Computed values

formula & space group & theory & volume [Å³ per atom] \\
\hline
TiBr2 & No. 160 & rev-vdW-DF2 & 22.6 \\
Al2VO4(PO4) & No. 5 & r2SCAN meta-GGA & 16.1 \\
orthorhombic SrBi4Ti4O15 & - & r2SCAN meta-GGA & 12.8 \\
CsPd6Te2 & P4/mmm & r2SCAN meta-GGA & 22.6 \\
Cu2CdGe3S8 & No. 3 & r2SCAN meta-GGA & 21.2 \\
Ca2Ni3 & No. 166 & r2SCAN meta-GGA & 22.3 \\
WAl12 & P3 & r2SCAN meta-GGA & 15.7 \\
VO2F & No. 15 & r2SCAN+U+rVV10 & 12.4 \\
Ti2Ta2AlC3 & R-3m & r2SCAN meta-GGA & 12.2 \\
Nd3Cu3Sb4 & No. 220 & r2SCANh & 23.1 \\
AgC4N3 & No. 46 & r2SCAN+rVV10 & 14.8 \\
Mo2P & No. 58 & r2SCAN meta-GGA & 14.4 \\